First-principles data

r²SCANh gives O13Pb4SbSn2Ta (#5) a calculated electronic band gap of 2.60 eV.
r2SCAN meta-GGA gives a (02-21) slab of As8Ga2Mn6Na3V (#164) a surface energy of 0.79 J/m².
r2SCAN meta-GGA predicts that GaO4Ru (#65) has a mass density of 6.24 g/cc, a decomposition energy (negative if stable) of 22 meV/atom and an E_coh of 4.87 eV per atom.
r2SCAN meta-GGA gives CuScSe2 (#12) a calculated Eg^dir of 0.77 eV.
Boltzmann equation in PET-MAD, on a structure that the potential relaxed and DFT didn't gives Ge2SeZn (#160) (temperature: 300, grain: 20) a κC/(κP + κC) at 300 K (phonon BTE, ML potential) of 0.46 %, a Γ_4ph/Γ_total of heat-carrying modes (300 K, BTE, ML potential) of 11.0 %, a Λ50 at 300 K (phonon BTE, MLIP) of 118.6 nm, a κL along a at 300 K (MLIP, BTE) of 19.39 W/m·K, a BTE-calculated LTC along the b axis at 300 K using a machine-learning force field (MLFF) of 19.39 W/m·K and a κph ∥ c (300 K, BTE, ML potential) of 16.93 W/m·K.
r2SCAN meta-GGA gives Ruddlesden-Popper Al2La2O7Sr (#139) an atomic volume of 12.1 Å³ per atom.
HSE06 hybrid DFT predicts that AcPaO4 (R-3m) has a calculated electronic band gap of 4.85 eV.
r2SCAN meta-GGA predicts that AlNa3Nb2O6 (#166) has an atomic volume of 10.4 Å³ per atom.
phonons alone in r²SCAN, at 300 K predicts that BCMg2 (#194) (spin-orbit: if heavy) has an intrinsic (phonon-limited) resistivity ρ at 300 K of 9.97 micro-ohm cm and an electron λ_mfp (300 K, r2SCAN, any SOC correction applied) of 9.5 nm.
r2SCAN meta-GGA predicts that AgCaLaSe3 (#62) has an atomic volume of 25.6 Å³ per atom.
r²SCANh, of the electrons alone, at long wavelengths gives AlInTe3 (#9) a birefringence δ of 0.111 and an optical index n of 2.742.
r2SCAN meta-GGA predicts that a (100) slab of BaInNb2O6 (#225) has a surface energy of 0.88 J/m².